DFT results

Q: What does DFT-r2SCAN give for Cu2GeS3 (Cm) (Imm2 order)?
A: The atomic volume is 18 A^3/atom.

Task: estimate the rVV10 result for B2 MgLa.
Answer: elastic stiffness coefficient c44 36.59 GPa and VRH Poisson's ratio 0.254

Task: estimate the TM result for orthorhombic Ce3 Ge2 Pt4 Si2 (Immm) (at a pressure of 6 GPa).
Answer: largest local spin magnetic moment μ_spin 0.502 Bohr magnetons

Q: What does DFT-PBEsol give for rhombohedral Al2 O6 Sr1 Ti1 (R32)?
A: The atomic volume is 10 A^3/atom.

Q: What does DFT-r2SCAN give for tetragonal Hf1 N5 Y4 (I4/m)?
A: The atomic volume is 14 A^3/atom.

Task: estimate the DFT-PBEsol result for tetragonal Co2 Fe4 Mn1 Pt1 (I4/mmm).
Answer: lowest optical phonon frequency at Γ (imaginary shown as negative) 83.71 cm⁻¹

Q: What does DFT (LDA) give for triclinic C8H6BrN3O2 (P-1) (+1.2% equibiaxial strain in (001))?
A: The calculated VBM–CBM gap is 2.8 eV.

Q: What does DFT-PBEsol give for trigonal Ag1 Cl6 K1 Mn1 (P312)?
A: The lowest optical phonon frequency at Γ (imaginary shown as negative) is 14.80 cm⁻¹.

Task: estimate the DFT-PBE result for V3Ni2Ge3 (Cmcm).
Answer: largest local spin magnetic moment μ_spin 0.010 Bohr magnetons

Task: estimate the SevenNet-l3i5 (machine-learned potential) result for tetragonal In4 Mn1 Pd5 (P4/mmm) (cell parameters taken from Mg4MnPd5).
Answer: elastic stiffness coefficient c44 53.80 GPa and VRH Poisson's ratio 0.430

Task: estimate the DFT-HSE06 result for monoclinic N3 W2 Zr2 (C2/m) (under uniaxial strain of -0.8% in the [100] direction).
Answer: mean density of states in a window of roughly ±0.2 eV centred on EF 0.184 states/eV per atom, total energy per atom referenced to zero strain 0.718 meV per atom and uniaxial tensile stress (negative in compression) -2.605 GPa

Q: What does DFT-PBEsol give for tetragonal Hf1 Ta3 V4 (P4/mmm) (cell parameters taken from HfTa3Mo4)?
A: The mean density of states in a window of roughly ±0.2 eV centred on EF is 1.865 states/eV per atom.

Q: What does PET-OMat-S (machine-learned potential) give for Ge4SSe3 (Cmmm)?
A: The atomic volume is 22 A^3/atom.

Task: estimate the MS0 result for tetragonal Al2 Cu2 Hf2 Ir1 Pt1 (P4mm) (remark: doubtful: it includes the strain energy of another functional's geometry).
Answer: total-energy difference E − E(ordered P-4m2) 86.11 meV per atom

Q: What does MACE-MPA-0 (machine-learned potential) give for Fe3B (I-42m)?
A: The heat of formation is -0.2 eV per atom.

Q: What does DFT-r2SCAN give for trigonal Al2 C2 Cr3 Zr1 (P3m1)?
A: The atomic volume is 12 A^3/atom.